r²SCAN+rVV10 run on SiO2(101) (α-cristobalite, 4.9 single silanols/nm²), band of the Hf-O stretch of OH bonded to Hf (mixed with the bend of OH bonded to Hf; the 3rd highest in wavenumber of 3 such; 2 modes per cell) at the reacting site before the step Hf-O-H* + ZnEt2 → Hf-O-ZnEt* + C2H6 (earlier: HfCl4 binds at O-H and loses Cl as HCl, then H2O replaces the grafted group's Cl with OH, releasing HCl (three times)), 1.6 nm² surface cell (remark: such values missed their lab check in r2SCAN+rVV10) finished: harmonic vibrational frequency of the band's lowest mode = 536 1/cm, harmonic wavenumber of the highest mode in the band = 552 1/cm, ν̃_harm (E ⊥ surface) = 538 1/cm, harmonic IR band position for light polarized parallel to the surface = 546 1/cm
r²SCAN+rVV10 run on otherwise H-covered Si(110), band of the Si-H stretch of SiH bonded to three Si (4 modes per cell) at the reacting site after the step SnCl4(g) → SnCl3* + Cl* (at two bonded surface atoms (bare Si and bare Si)), 1.3 nm² cell (remark: the product may have lower forms) finished: harmonic vibrational frequency of the band's lowest mode = 2180 1/cm, harmonic wavenumber of the highest mode in the band = 2194 1/cm, ν̃_harm (E ⊥ surface) = 2187 1/cm, harmonic IR band position for light polarized parallel to the surface = 2182 1/cm